DFT results

polar orthorhombic (Pca21) Hf0.5Zr0.5O2 with Y on 6.25% of the cation sites and Cl on 3.12% of the anion sites, stress-free, one quasi-random Hf15Zr15Y2O62Cl2 cell
functional: r2SCAN+rVV10
effective coordination number of Y: 6.8
mean bond length of Y: 2.286 Å
effective coordination number of Hf: 6.6
mean bond length of Hf: 2.139 Å
effective coordination number of Zr: 6.6
mean bond length of Zr: 2.147 Å